Formula; Space group; Functional; Near-Fermi-level density of states (DOS, window half-width ≈ 0.4 eV) [states/eV per atom]
ruthenium gallium phosphide Ru2GaP; P4/mmm; HLE17; 0.310